Computed values

crystal & space group & theory & remark & ΔE$_{mix}$ vs. Cmme Mg$_3$PAs and Cmme Mg$_3$PSb [meV atom⁻¹] \\
\hline
AsMg$_6$P$_2$Sb & C2/m, No. 12 & r²SCAN & doubtful: it includes the strain energy of another functional's geometry & -2.146 \\